Computed values

r²SCAN ΔSCF on r²SCAN+rVV10 geometries run on 0.25 ML O(hcp)/Ru(0001)-(2×2), surface Ru atom (bonded to 9 Ru, and to N of the adsorbate; 1.1 Å below the adsorbate-free surface's top heavy atom; one of 2 alike) beside intact adsorbed SiH2(NMe2)2, 0.99 nm⁻² coverage (remark: its lab check passed, but had no case like this; at best metastable, as a reacted form is lower; a bond of the surface opens) finished: Ru 3d5/2 core-level binding energy relative to EF (calibrated against one experimental peak) = 279.72 eV, Ru 3d5/2 binding energy shift relative to the substrate peak = -0.27 eV, initial-state term of ΔEB(Ru 3d5/2) relative to the substrate line = -0.22 eV, final-state contribution to the Ru 3d5/2 core-level shift relative to the substrate peak = -0.05 eV